Computed values

## LaPdCuSn2 (space group P4/nmm), (100) surface, 4.5 Å film
HSE06 hybrid DFT results
computed electronic band gap: 0.0 eV